Simulation summary

At the r2SCAN+rVV10//rev-vdW-DF2 level, the elementary step CCHCHCCHC* + * → CCHCHC* + CHC* on Rh(111) (remark: the same calculation in rev-vdW-DF2 missed its lab check; the slab's lower magnetic state isn't used) shows an activation barrier from the adsorbed reactant of 1.47 eV.

At the optB88-vdW//rev-vdW-DF2 level, N(CH3)2 ligand dissociation on Al/Ni-terminated NiAl(110) (Al(N(CH3)2)F* → AlF* + N(CH3)2*) (remark: the same calculation in rev-vdW-DF2 missed its lab check) shows an activation barrier from the adsorbed reactant of 1.10 eV.

At the DFT-r2SCAN level, an extra Li atom in hydrogenated amorphous silicon nitride (SiN:H) with 20% H (charge 0, mean over cells) (remark: not checked against measurements; the glass is a bond-switching model; charge or spin leaves the guest in some cells; the guest binds to a flaw of the glass in some cells) shows a barrier to migrate 10 Å from its lowest site of 1.16 eV.

At the HSE06 on r2SCAN geometries level, an In atom (with a share of the trapped electrons; neighbours O at 2.19 and 2.21 Å; nearest metal Zn at 3.09 Å; 3.0 Å from the defect) at interstitial H (charge -1; as a hydroxyl; nearest metals Ga at 2.6 Å, Zn at 2.6 Å, Ga at 2.7 Å, Zn at 2.7 Å and In at 3.0 Å) in melt-quenched amorphous InGaZnO4 (quench rate 270 K/ps) (remark: such values missed their lab check, which had only other elements; a learned potential made the glass; it may ionize in a larger cell; metals trap two of the electrons, and in HSE06 such forms are almost never as stable as charge +1; includes a lasting rearrangement of the glass; the sign means little, as η is near 1) shows a quadrupole coupling C_Q of ¹¹⁵In of -362 MHz and a field-gradient asymmetry η of 0.96.